formula & symmetry & functional & remark & result \\
\hline
Sm$_2$AlGe$_6$ & C2/m & r²SCAN & - & elastic constant (C44) 55.7 GPa; elastic constant (C55) 50.3 GPa; elastic constant (C66) 49.4 GPa; elastic constant (C15) 3.5 GPa; elastic constant (C25) -2.1 GPa; elastic constant (C35) 0.5 GPa \\
ordered Hf$_{0.2}$Zr$_{0.8}$N & I4/m & r²SCAN & - & elastic constant (C16) 44.5 GPa \\
HfCo$_2$Al$_5$ & I4/mmm & r²SCAN & - & elastic constant (C11) 259 GPa; elastic constant (C12) 67.6 GPa; elastic constant (C13) 88.2 GPa; elastic constant (C33) 225 GPa; elastic constant (C44) 111 GPa; elastic constant (C66) 124 GPa \\
Ti$_6$NSe$_2$ & C2/m & r²SCAN & - & elastic constant (C44) 98.8 GPa; elastic constant (C55) 89.1 GPa; elastic constant (C66) 96.5 GPa; elastic constant (C15) 2.9 GPa; elastic constant (C25) 9.1 GPa; elastic constant (C35) -12.3 GPa \\
Zr8Ru3Zn & P4/mmm & r²SCAN & - & elastic constant (C11) 244 GPa; elastic constant (C12) 80.7 GPa; elastic constant (C13) 91.4 GPa; elastic constant (C33) 178 GPa; elastic constant (C44) 65.6 GPa; elastic constant (C66) 42.7 GPa \\
Ag$_2$BiCuF$_8$ & P$\bar{1}$ & r²SCAN & - & elastic constant (C44) 28.6 GPa; elastic constant (C55) 25.2 GPa; elastic constant (C66) 16.4 GPa; elastic constant (C14) 2.3 GPa; elastic constant (C15) -2.8 GPa; elastic constant (C16) -2.1 GPa \\
Y2Rh2Sb & Immm & r²SCAN & - & elastic constant (C11) 202 GPa; elastic constant (C12) 92.5 GPa; elastic constant (C13) 90.6 GPa; elastic constant (C22) 221 GPa; elastic constant (C23) 59.0 GPa; elastic constant (C33) 170 GPa \\
Mn2Co2Al7 & C2/m & r²SCAN & - & elastic constant (C11) 238 GPa; elastic constant (C12) 81.6 GPa; elastic constant (C13) 57.7 GPa; elastic constant (C22) 181 GPa; elastic constant (C23) 77.6 GPa; elastic constant (C33) 252 GPa \\
La5YIn6 & Immm & r²SCAN & - & elastic constant (C44) 42.0 GPa; elastic constant (C55) 6.3 GPa; elastic constant (C66) 39.7 GPa \\
MgFeSi2O6 & C2/c & r²SCAN+U & - & elastic constant (C11) 205 GPa; elastic constant (C12) 91.8 GPa; elastic constant (C13) 95.9 GPa; elastic constant (C22) 162 GPa; elastic constant (C23) 79.1 GPa; elastic constant (C33) 221 GPa \\
Zn5Al & Amm2 & r²SCAN & - & elastic constant (C11) 63.1 GPa; elastic constant (C12) 64.3 GPa; elastic constant (C13) 59.3 GPa; elastic constant (C22) 151 GPa; elastic constant (C23) 73.2 GPa; elastic constant (C33) 169 GPa \\
Hf3Pd2Al7 & R-3m & r²SCAN & - & elastic constant (C11) 262 GPa; elastic constant (C12) 67.4 GPa; elastic constant (C13) 79.7 GPa; elastic constant (C33) 274 GPa; elastic constant (C44) 83.9 GPa; elastic constant (C14) -4.2 GPa \\
YS$_2$ & C2/m & r²SCAN & - & elastic constant (C44) 37.2 GPa; elastic constant (C55) 48.3 GPa; elastic constant (C66) 30.6 GPa; elastic constant (C15) -14.8 GPa; elastic constant (C25) 0.9 GPa; elastic constant (C35) -0.9 GPa \\
CdGaIO$_6$ & P$\bar{3}$1c & r²SCAN & - & elastic constant (C11) 269 GPa; elastic constant (C12) 132 GPa; elastic constant (C13) 72.9 GPa; elastic constant (C33) 146 GPa; elastic constant (C44) 40.8 GPa; elastic constant (C15) 8.2 GPa \\
CrPdPt$_2$ & P4/mmm & r²SCAN & - & elastic constant (C11) 287 GPa; elastic constant (C12) 180 GPa; elastic constant (C13) 166 GPa; elastic constant (C33) 282 GPa; elastic constant (C44) 95.1 GPa; elastic constant (C66) 106 GPa \\
C$_{10}$H$_{12}$AgF$_3$N$_2$O$_2$ & P$\bar{1}$ & r²SCAN+rVV10 & - & elastic constant (C24) 0.5 GPa; elastic constant (C25) -1.2 GPa; elastic constant (C26) -4.6 GPa; elastic constant (C34) 6.7 GPa; elastic constant (C35) -0.6 GPa; elastic constant (C36) -7.6 GPa \\
La$_2$Mg$_4$RhIr & Amm2 & r²SCAN & - & elastic constant (C11) 77.2 GPa; elastic constant (C12) 63.5 GPa; elastic constant (C13) 38.1 GPa; elastic constant (C22) 70.7 GPa; elastic constant (C23) 47.7 GPa; elastic constant (C33) 112 GPa \\
Sc$_2$Ge & P4/nmm & r²SCAN & - & elastic constant (C11) 136 GPa; elastic constant (C12) 52.6 GPa; elastic constant (C13) 42.7 GPa; elastic constant (C33) 211 GPa; elastic constant (C44) 60.2 GPa; elastic constant (C66) 71.3 GPa \\
C$_2$H$_6$BaN$_8$O$_4$ & C2/c & r²SCAN+rVV10 & - & elastic constant (C46) -2.3 GPa \\
K$_4$Ti$_3$S$_{14}$ & C2/c & r²SCAN & - & elastic constant (C11) 42.0 GPa; elastic constant (C12) 7.8 GPa; elastic constant (C13) 19.4 GPa; elastic constant (C22) 36.9 GPa; elastic constant (C23) 13.7 GPa; elastic constant (C33) 33.6 GPa \\
BiNi2InO6 & R3 & r²SCAN+U & - & elastic constant (C11) 283 GPa; elastic constant (C12) 136 GPa; elastic constant (C13) 112 GPa; elastic constant (C33) 219 GPa; elastic constant (C44) 79.4 GPa; elastic constant (C14) -0.9 GPa \\
ordered CaPt$_2$Ga$_{0.5}$Al$_{1.5}$ & P$\bar{4}$m2 & r²SCAN & elastically unstable & elastic constant (C11) 126 GPa; elastic constant (C12) 80.5 GPa; elastic constant (C13) 117 GPa; elastic constant (C33) 145 GPa; elastic constant (C44) 34.1 GPa; elastic constant (C66) -17.3 GPa \\
YPt$_6$B$_2$ & P6/mmm & r²SCAN & - & elastic constant (C11) 305 GPa; elastic constant (C12) 153 GPa; elastic constant (C13) 107 GPa; elastic constant (C33) 411 GPa; elastic constant (C44) 20.7 GPa \\
NiRuIr$_6$ & P4/mmm & r²SCAN & - & elastic constant (C11) 567 GPa; elastic constant (C12) 233 GPa; elastic constant (C13) 234 GPa; elastic constant (C33) 560 GPa; elastic constant (C44) 238 GPa; elastic constant (C66) 267 GPa \\